| Formula | Space group | Case | Theory | Result |
|---|---|---|---|---|
| Rh3CoAl4 | P4/mmm | - | HSE06 | density of states within about 0.4 eV of the Fermi level 0.182 states/eV per atom; spin polarisation near the Fermi level 37.71 %; largest spin moment on one atom 1.239 μB |
| Al3Ca2Ga4Zn | P-4m2 | Sn_Zn, substitution level 1/4 | WC | density of states within about 0.4 eV of the Fermi level 0.227 states/eV per atom |
| Al3Co2Nb | P4/mmm | Cd_Al (8-fold site), substitution level 1/12 | HSE06 | density of states within about 0.4 eV of the Fermi level 0.282 states/eV per atom |
| ordered MnFeCoSn0.5Si0.5 | P-4m2 | - | PBEsol | density of states within about 0.4 eV of the Fermi level 1.066 states/eV per atom; spin polarisation near the Fermi level 9.68 %; largest spin moment on one atom 2.686 μB; energy of mixing from Mn4Co2SnSi and Fe4Co2SnSi in the P-4m2 structure 72.27 meV/atom |
| MgScSe2 | P-3m1 | - | r²SCAN+D3(BJ)-ATM+SOC | density of states within about 0.4 eV of the Fermi level 0.343 states/eV per atom |
| S3SnTeV | P3m1 | - | HSE06+D3(BJ) | density of states within about 0.4 eV of the Fermi level 0.165 states/eV per atom; spin polarisation near the Fermi level 49.59 %; largest spin moment on one atom 1.701 μB |
| AuCoSn4 | P4/mmm | - | HSE06 | density of states within about 0.4 eV of the Fermi level 0.374 states/eV per atom |
| Pd3PtTe8 | P-3m1 | S_Te (site 4 of 4), x_S = 4.17% | r²SCAN | density of states within about 0.4 eV of the Fermi level 0.422 states/eV per atom |